r²SCAN+rVV10 predicts that ordered Sn2Te2.5S0.5 in C2/m, monoclinic has a B_0 of 33 GPa.
GGA-PBEsol predicts that FeGaSi in F-43m, cubic has a ΔE_f of -0.14 eV atom⁻¹.
GGA-PBEsol predicts that K3LuBrCl5 in P1 has a calculated band-gap energy of 4.94 eV.
MACE-MPA-0 (machine-learned potential) predicts that TiNbVW in F-43m, cubic has a B_0 of 176 GPa.
r²SCAN predicts that AlInSi2O7 in C2, monoclinic has a theoretical density of 4.384 g/cc, a mean distance to the closest neighbouring atom of 1.692 angstrom, a lattice parameter along the a axis of 6.403 angstrom, a b of 8.175 angstrom, a unit cell dimension c of 4.598 angstrom and a β angle of the conventional unit cell of 102.7 °.
GGA-PBEsol predicts that ordered Mg0.25Zn0.75Se0.75Te0.25 in R3m, rhombohedral has a ΔE_f of -0.71 eV atom⁻¹.
LDA+U predicts that Sr2MnSnO6 in I4/m (+2.4% biaxial strain in the (001) plane) has a maximum local spin moment of 2.875 Bohr magnetons.
SCAN predicts that CoCuAl2 in P4/mmm, tetragonal has a DOS near E_F (about ±0.2 eV) of 0.495 states/eV per atom and an average band velocity magnitude at E_F of 4.874 10⁵ m/s.
GFN1-xTB (tight binding) predicts that 4H-Ag (biaxially strained by +2% in the (0001) plane, cell otherwise fixed) has a strain-induced change in total energy of 10.47 meV per atom and an average in-plane normal stress (+ tensile, − compressive) of 4.207 GPa.
PET-OMat-S (machine-learned potential) predicts that Zr3PtCu2Zn3 in P-62m (remark: doubtful: it relaxed to a cell whose proportions differ from the given one's by over 8%; without LO-TO splitting) has a top zone-centre optical mode of 219 cm^-1.
GGA-PBEsol predicts that WAlS4 in P21/c has a DOS near E_F (about ±0.4 eV) of 0.434 states/eV per atom, an isotropic shear modulus μ (Hill approximation) of 55.33 GPa, an aggregate Young's modulus Y (VRH) of 134.8 GPa, a highest Gamma-point phonon wavenumber of the calculated cell of 449.4 cm^-1, a ν_H of 0.218 and an aggregate compressional wave velocity V_P of 5.381 km/s.
SevenNet-0 (machine-learned potential) gives ordered AgGaS0.5Se1.5 in C2, monoclinic ((001) biaxial strain, ε = -0.8%) a mean atomic volume of 24.7 A^3/atom.
PBEsol+SOC predicts that FeAuNi in I4mm has a DOS near E_F (about ±0.2 eV) of 0.972 states/eV per atom, a maximum local spin moment of 2.723 Bohr magnetons and a magnitude of the largest atomic orbital magnetic moment of 0.064 Bohr magnetons.
r²SCAN0 gives MgCdTe2 in R3m (-1% uniaxial strain along [0001]) a calculated min. direct gap of 3.114 eV.
r²SCAN predicts that ordered In0.8Ga0.2P0.4As0.6 in R3m, rhombohedral has a hole conductivity effective mass (directional harmonic mean) of 0.079 m₀.
MACE-MPA-0 (machine-learned potential) predicts that YCoAl5 in P4/mmm, tetragonal has a mean atomic volume of 17.2 A^3/atom.